We ran r2SCAN+rVV10 on K2CuCrS4 in Fddd and found that its field gradient Vzz (K) is 0.64 ×10²¹ V/m², its field gradient's asymmetry (K) is 0.24, its quadrupole coupling size (K) is 0.936 MHz, its highest NQR line (K) is 0.472 MHz, its field gradient Vzz (Cu) is -2.88 ×10²¹ V/m² and its field gradient's asymmetry (Cu) is 0.31.
We ran r2SCAN on Sc6Ni2Pd in Immm and found that its reflectance (450 nm) is 50 %, its reflectance (550 nm) is 55 %, its reflectance (633 nm) is 55 % and its reflectance (650 nm) is 55 %.
When monoclinic silver tetracyanoaurate in P2/c is calculated with r2SCAN, the gap slope with pressure is -96.7 meV/GPa, the calculated gap slope with log volume is 1.18 eV, the calculated least direct gap slope with log volume is 1.00 eV and the hydrostatic bulk modulus is 12.2 GPa.
When triclinic Rb2PbGeCl6 in P1 is calculated with r2SCAN+rVV10, the hole mass (at 11° from [1−1−1]) is 0.20 m_e, the hole mass (at 2° from [01−1]) is 0.28 m_e and the hole mass (at 12° from a) is 0.29 m_e.
When tetragonal SrGa2Te4 in I422 is calculated with r2SCAN+rVV10, the energy of formation is -0.86 eV per atom.
We ran r2SCAN+U on orthorhombic KIn2CrF6 in Pnnm and found that its electron density of states mass is 0.94 m_e, its effective density of conduction states at 300 K is 2.3e+19 per cm³, its distance to the next conduction band of its spin is 0.00 eV, its distance to the conduction bottom of the other spin is 0.53 eV, its hole mass is 3.3 m_e and its hole density of states mass is 2.3 m_e.
When tetragonal Sr2Ir4Ga3Ge in P-4m2 is calculated with r2SCAN, the quadrupole coupling size (Ge) is 14.6 MHz and the highest NQR line (Ge) is 2.43 MHz.
We ran r2SCAN+rVV10 on demicheleite-(I) (bismuth sulfoiodide) and found that its bulk over shear modulus is 1.92, its longitudinal sound speed is 2.38 km/s, its transverse sound speed is 1.32 km/s, its mean sound speed is 1.47 km/s, its Debye temperature is 139 K and its minimum lattice thermal conductivity is 0.28 W/(m K).
We ran r2SCAN+rVV10 on monoclinic C20H18O2 in P21/c and found that its mean Bader basin volume (C) is 10.6 Å³, its mean Bader basin volume (H) is 6.5 Å³ and its mean Bader basin volume (O) is 14.0 Å³.
When Remeika phase La3Co4Sn13 is calculated with r2SCAN, the elastic constant (C11) is 153 GPa, the elastic constant (C12) is 51.4 GPa and the elastic constant (C44) is 47.0 GPa.
We ran r2SCAN on rhombohedral copper(III) fluoride in R-3c and found that its elastic constant (C11) is 95.5 GPa, its elastic constant (C12) is -7.3 GPa, its elastic constant (C13) is 45.4 GPa, its elastic constant (C33) is 140 GPa, its elastic constant (C44) is 72.3 GPa and its elastic constant (C14) is -31.0 GPa.
We ran r2SCAN on orthorhombic La2Cu3In in Fmmm and found that its states at the Fermi level is 0.91 per eV per atom.
When C13H9CoN5O5 in C2/c is calculated with r2SCAN+rVV10, the bulk modulus is 34 GPa.
We ran r2SCAN+rVV10 on cubic Fr2LiPmI6 in Fm-3m and found that its electron density of states mass is 3.5 m_e, its effective density of conduction states at 300 K is 1.6e+20 per cm³, its distance to the next conduction band is 0.00 eV, its hole mass is 1.2 m_e, its hole density of states mass is 5.1 m_e and its effective density of valence states at 300 K is 2.9e+20 per cm³.
We ran r2SCAN on tetragonal Ra2AgScO4 in P4/mmm and found that its nearest neighbours (Ag–O) is 2.02 Å, its nearest neighbours (Sc–O) is 2.10 Å and its nearest neighbours (Ra–O) is 2.84 Å.
We ran r2SCAN on hexagonal Sr2CaAg6 in P6/mmm and found that its interband ε2 (0.5 eV) is 45, its interband ε2 (0.75 eV) is 11, its interband ε2 (1 eV) is 6.9, its interband ε2 (1.25 eV) is 17, its interband ε2 (1.5 eV) is 19 and its interband ε2 (2 eV) is 11.